When a neutral Sb vacancy defect in Au5Sb in R32 (Au-rich environment, 24 atoms per supercell) is calculated with PBEsol, the formation energy E_f is 0.9 eV.
We ran PBEsol on a neutral Ca vacancy defect in SrCaCu2O4 in P4/mmm (32-atom cell, chemical potentials of the pure elements) and found that its formation energy E_f is 7.6 eV.
We ran PBE on a neutral Sn-on-Cu antisite in CuAlSnO4 in Imma (28-atom cell, chemical potentials of the pure elements) and found that its formation energy E_f is 1.3 eV.
We ran SevenNet-l3i5 (machine-learned potential) on the neutral Ag self-interstitial in Ca3Ag3As2P in P31m (27-atom cell, chemical potentials of the pure elements) and found that its formation energy E_f is 2.0 eV.